PBEsol run on KLaTi2O6 (P4/mmm), -1.2% biaxial strain in the (001) plane finished: volume = 11.6 Å³ per atom